DFT results

a constant relaxation time in r2SCAN with spin-orbit coupling run on tetragonal TlInSe2, temperature: 600, doping: 19 finished: n-type Seebeck coefficient S (10¹⁹ cm⁻³, 600 K, CRTA) = -306 μV/K, p-type Seebeck coefficient S (10¹⁹ cm⁻³, 600 K, CRTA) = 314 μV/K
a constant relaxation time in PBEsol run on Cs3Ag3Sb2 [R-3m], temperature: 600, doping: 19 finished: n-type Seebeck coefficient S (10¹⁹ cm⁻³, 600 K, CRTA) = -355 μV/K, p-type Seebeck coefficient S (10¹⁹ cm⁻³, 600 K, CRTA) = 491 μV/K